Calculations on cyclo[CH<sub>2</sub>CH<sub>2</sub>CH<sub>2</sub>CH<sub>2</sub>CH<sub>2</sub>] adsorbate on the Mo/Si-terminated (110) surface of the tetragonal polymorph of MoSi<sub>2</sub> with rev-vdW-DF2 yield a d<sub>min</sub>(H–Mo), adsorbate H to surface Mo of 2.09 angstrom and a longest carbon-carbon bond length in the adsorbate of 1.55 angstrom.